With LDA, we obtain for the (10-10) face of lanthanum copper phosphide (La<sub>2</sub>Cu<sub>6</sub>P<sub>3</sub>) in P-62m, hexagonal (12.4 Å film) (remark: doubtful: it includes the strain energy of another functional's geometry) an E<sub>surf</sub> of 1.06 J m-2.
Calculations on the (100) surface of La4SSe5 in Immm (6.5 Å film) with r²SCAN yield an E<sub>surf</sub> of 0.95 J m-2.
Calculations on the (100) surface of HfZrGa2 in I-4m2 (9.6 Å film) with GGA-PBEsol yield an E<sub>surf</sub> of 2.21 J m-2.
With GGA-PBEsol, we obtain for the (0 1 0) face of zirconium titanium silicide (Zr<sub>2</sub>Ti<sub>3</sub>Si<sub>4</sub>) in P2<sub>1</sub>/c, monoclinic (6.8 Å film) an E<sub>surf</sub> of 2.61 J m-2.